r2SCAN+rVV10 run on perite (BiClO2Pb) finished: formation energy = -1.5 eV atom⁻¹
r2SCAN+rVV10 run on AgCuCdSnSe4 in I-4 finished: cell volume per atom = 26 Å³/atom
DFT-PBEsol run on SiY2(021) in Cmcm finished: surface energy = 1.1 J/m^2
DFT-r2SCAN run on AlFeV6(110) in Pm-3 finished: surface energy = 2.8 J/m^2